rubidium hexafluoroantimonate in Fm-3m by HSE06 (remark: doubtful: two programs disagree under PBEsol) -> mean distance between the rubidium site and the 6 closest atoms 2.814 Å